{"formula": "thorium monophosphide (100)/InGaO3(11-20) junction", "xc": "r2SCAN+rVV10", "shortest interatomic distance across the interface [Å]": 2.34, "interfacial dipole shift [eV]": -0.64}
{"formula": "1L platinum diselenide/zirconium ditelluride interface", "xc": "r2SCAN+rVV10", "work per unit area to rigidly separate the interface [J/m^2]": 0.256, "interfacial separation d_int [Å]": 3.477, "work function Φ of the contact [eV]": 5.038, "vacuum level change (sheet-covered minus bare surface) [eV]": 0.000}
{"formula": "crystalline Nb3YN4/hafnium silicate, with 2 interfacial O atoms per nm²", "xc": "DFT-r2SCAN", "remark": "a learned potential made the glass; this method failed its lab check", "effective workfunction Φ_eff [eV]": 4.497}
{"formula": "Ga2AsP(112) [zincblende (110)]/calcium sulfate (001) heterointerface", "xc": "r2SCAN+rVV10 with HSE06 band edges", "valence band step from CaSO4 to Ga2AsP [eV]": 3.29, "conduction band step from CaSO4 to Ga2AsP [eV]": -3.17}